According to LDA, Sn3Cr12Si (space group #202) (remark: doubtful: it includes the strain energy of another functional's geometry) has an energy of mixing from Cr3Si and Cr3Sn in the Pm-3n structure of 0.812 meV/atom.

According to LDA, Cr6SnSi (space group Pm-3) (remark: doubtful: it includes the strain energy of another functional's geometry) has an energy of mixing from Cr3Si and Cr3Sn in the Pm-3n structure of 16.98 meV/atom.